Computed values

pair of neutral Xe and Pb atoms in vacuum, lowest state found, E(AB) − E(A) − E(B); scalar-relativistic CCSD(T) (remark: not checked against measurements); interaction energy (1 Å apart) 397.8 eV; interaction energy (1.1 Å apart) 259.1 eV
pair of neutral Xe and Cs atoms in vacuum, lowest state found, E(AB) − E(A) − E(B); scalar-relativistic MP2 (remark: not checked against measurements); interaction energy (1.5 Å apart) 72.92 eV; interaction energy (1.6 Å apart) 55.21 eV; interaction energy (1.8 Å apart) 31.14 eV; interaction energy (2 Å apart) 17.55 eV; interaction energy (2.2 Å apart) 9.937 eV; interaction energy (2.4 Å apart) 5.596 eV
pair of neutral V and Lu atoms in vacuum, lowest state found, E(AB) − E(A) − E(B); scalar-relativistic LDA (remark: not checked against measurements); interaction energy (0.3 Å apart) 9107.5 eV; interaction energy (0.35 Å apart) 6052.5 eV; interaction energy (0.4 Å apart) 4111.1 eV; interaction energy (0.45 Å apart) 2846.6 eV; interaction energy (0.5 Å apart) 2021.9 eV; interaction energy (0.6 Å apart) 1089.0 eV
pair of neutral Ti and Cd atoms in vacuum, lowest state found, E(AB) − E(A) − E(B); scalar-relativistic MP2 (remark: not checked against measurements); interaction energy (0.3 Å apart) 7063.0 eV; interaction energy (0.35 Å apart) 4751.5 eV; interaction energy (0.4 Å apart) 3327.5 eV; interaction energy (0.45 Å apart) 2403.2 eV; interaction energy (0.5 Å apart) 1784.4 eV; interaction energy (0.6 Å apart) 1014.5 eV
an isolated pair of neutral C and Nb atoms, lowest electronic state found, relative to the separate atoms; scalar-relativistic ωB97M-V (remark: not checked against measurements); interaction energy (1.5 Å apart) -4.445 eV
pair of neutral S and Mn atoms in vacuum, lowest state found, E(AB) − E(A) − E(B); scalar-relativistic CCSD(T) (remark: not checked against measurements); interaction energy (1.8 Å apart) -1.619 eV
pair of neutral In and Cs atoms in vacuum, lowest state found, E(AB) − E(A) − E(B); scalar-relativistic CCSD(T) (remark: not checked against measurements); interaction energy (2.8 Å apart) 0.275 eV; interaction energy (3 Å apart) -0.073 eV
pair of neutral H and Ti atoms in vacuum, lowest state found, E(AB) − E(A) − E(B); scalar-relativistic Hartree-Fock (remark: not checked against measurements); interaction energy (0.05 Å apart) 4498.8 eV; interaction energy (0.07 Å apart) 2871.1 eV; interaction energy (0.1 Å apart) 1713.8 eV; interaction energy (0.125 Å apart) 1215.3 eV; interaction energy (0.15 Å apart) 908.6 eV; interaction energy (0.2 Å apart) 563.0 eV
pair of neutral K and Cr atoms in vacuum, lowest state found, E(AB) − E(A) − E(B); scalar-relativistic r²SCAN (remark: not checked against measurements); interaction energy (0.5 Å apart) 909.2 eV; interaction energy (0.6 Å apart) 532.4 eV; interaction energy (0.7 Å apart) 305.6 eV; interaction energy (0.8 Å apart) 179.2 eV; interaction energy (0.9 Å apart) 113.8 eV; interaction energy (1 Å apart) 75.79 eV
an isolated pair of neutral Tc and Bi atoms, lowest electronic state found, relative to the separate atoms; scalar-relativistic LDA (remark: not checked against measurements); interaction energy (0.4 Å apart) 8034.2 eV; interaction energy (0.45 Å apart) 5615.3 eV; interaction energy (0.5 Å apart) 4041.4 eV; interaction energy (0.6 Å apart) 2246.7 eV; interaction energy (0.7 Å apart) 1303.5 eV; interaction energy (0.8 Å apart) 772.1 eV
pair of neutral Rh and Re atoms in vacuum, lowest state found, E(AB) − E(A) − E(B); scalar-relativistic CCSD(T) (remark: not checked against measurements; lacks spin-orbit coupling, which matters here); interaction energy (1.1 Å apart) 142.1 eV; interaction energy (1.2 Å apart) 85.50 eV; interaction energy (1.3 Å apart) 50.55 eV; interaction energy (1.4 Å apart) 29.08 eV; interaction energy (1.5 Å apart) 16.01 eV; interaction energy (1.6 Å apart) 8.171 eV
pair of neutral Ni and In atoms in vacuum, lowest state found, E(AB) − E(A) − E(B); scalar-relativistic PBE0 (remark: not checked against measurements); interaction energy (0.7 Å apart) 626.3 eV; interaction energy (0.8 Å apart) 381.0 eV; interaction energy (0.9 Å apart) 240.0 eV; interaction energy (1 Å apart) 152.9 eV; interaction energy (1.1 Å apart) 97.66 eV; interaction energy (1.2 Å apart) 61.94 eV
pair of neutral Na and Ge atoms in vacuum, lowest state found, E(AB) − E(A) − E(B); scalar-relativistic ωB97M-V (remark: not checked against measurements); interaction energy (0.15 Å apart) 11673.5 eV; interaction energy (0.2 Å apart) 6740.3 eV; interaction energy (0.25 Å apart) 4296.6 eV; interaction energy (0.3 Å apart) 2815.8 eV; interaction energy (0.35 Å apart) 1908.5 eV; interaction energy (0.4 Å apart) 1334.6 eV
an isolated pair of neutral S and Cs atoms, lowest electronic state found, relative to the separate atoms; scalar-relativistic PBE0 (remark: not checked against measurements); interaction energy (1.2 Å apart) 79.63 eV; interaction energy (1.3 Å apart) 53.51 eV; interaction energy (1.4 Å apart) 35.47 eV; interaction energy (1.5 Å apart) 23.35 eV; interaction energy (1.6 Å apart) 15.23 eV; interaction energy (1.8 Å apart) 5.858 eV
pair of neutral Si and Zn atoms in vacuum, lowest state found, E(AB) − E(A) − E(B); scalar-relativistic r²SCAN (remark: not checked against measurements); interaction energy (1.1 Å apart) 39.54 eV; interaction energy (1.2 Å apart) 26.09 eV; interaction energy (1.3 Å apart) 17.23 eV; interaction energy (1.4 Å apart) 11.21 eV; interaction energy (1.5 Å apart) 7.045 eV; interaction energy (1.6 Å apart) 4.162 eV
pair of neutral Sr and Zr atoms in vacuum, lowest state found, E(AB) − E(A) − E(B); scalar-relativistic CCSD(T) (remark: not checked against measurements); interaction energy (1.1 Å apart) 138.4 eV; interaction energy (1.2 Å apart) 93.12 eV; interaction energy (1.3 Å apart) 62.63 eV; interaction energy (1.4 Å apart) 42.51 eV; interaction energy (1.5 Å apart) 28.98 eV; interaction energy (1.6 Å apart) 19.77 eV
pair of neutral Al and Ru atoms in vacuum, lowest state found, E(AB) − E(A) − E(B); scalar-relativistic LDA (remark: not checked against measurements); interaction energy (1.1 Å apart) 56.29 eV; interaction energy (1.2 Å apart) 34.30 eV; interaction energy (1.3 Å apart) 20.59 eV; interaction energy (1.4 Å apart) 11.58 eV; interaction energy (1.5 Å apart) 5.674 eV; interaction energy (1.6 Å apart) 1.890 eV
isolated system of two neutral nitrogen atoms, lowest state found, E(AB) − E(A) − E(B); scalar-relativistic LDA (remark: not checked against measurements); interaction energy (0.6 Å apart) 61.02 eV; interaction energy (0.7 Å apart) 22.02 eV; interaction energy (0.8 Å apart) 2.328 eV; interaction energy (0.9 Å apart) -6.991 eV; interaction energy (1 Å apart) -10.76 eV
pair of neutral As and Rh atoms in vacuum, lowest state found, E(AB) − E(A) − E(B); scalar-relativistic r²SCAN (remark: not checked against measurements); interaction energy (0.7 Å apart) 683.9 eV; interaction energy (0.8 Å apart) 419.7 eV; interaction energy (0.9 Å apart) 263.3 eV; interaction energy (1 Å apart) 165.2 eV; interaction energy (1.1 Å apart) 102.0 eV; interaction energy (1.2 Å apart) 61.94 eV